DFT results

* ordered TiMo0.5W0.5S4 (Pm): r²SCAN+rVV10 (remark: doubtful: it includes the strain energy of another functional's geometry) energy of mixing from TiMoS4 and TiWS4 in the R3m structure -1.402 meV/atom